Calculated properties

Calculations on BeHF (I212121) with r2SCAN (remark: without LO-TO splitting) yield a highest phonon wavenumber at q = 0 (without LO–TO splitting) of 2068 cm⁻¹.

With PBEsol, we obtain for Cu2CaSiSe4 (I-42m) (remark: without LO-TO splitting) a highest phonon wavenumber at q = 0 (without LO–TO splitting) of 407 cm⁻¹.

Calculations on IrPdCuAl (F-43m) with N12 (remark: without LO-TO splitting) yield a highest phonon wavenumber at q = 0 (without LO–TO splitting) of 277 cm⁻¹.

With PBEsol, we obtain for CdMgSTe (Pmm2) (-2.25% biaxial strain in the (100) plane) (remark: doubtful: it relaxed to a cell whose proportions differ from the given one's by over 8%; without LO-TO splitting) a highest phonon wavenumber at q = 0 (without LO–TO splitting) of 343 cm⁻¹.

Calculations on MgSc2CSb (P4/mmm) with r2SCAN (remark: without LO-TO splitting) yield a highest phonon wavenumber at q = 0 (without LO–TO splitting) of 593 cm⁻¹.

With PBEsol, we obtain for stannite Cu2CdSiTe4 (I-42m) (biaxial ε∥ = +1%, (110) plane) (remark: without LO-TO splitting) a highest phonon wavenumber at q = 0 (without LO–TO splitting) of 344 cm⁻¹.

With r2SCAN, we obtain for Al2TaAsO8 (Cmmm) (remark: without LO-TO splitting) a highest phonon wavenumber at q = 0 (without LO–TO splitting) of 905 cm⁻¹.

Calculations on Cd4Pt2InAl (P-6m2) with PBEsol (remark: without LO-TO splitting) yield a highest phonon wavenumber at q = 0 (without LO–TO splitting) of 256 cm⁻¹.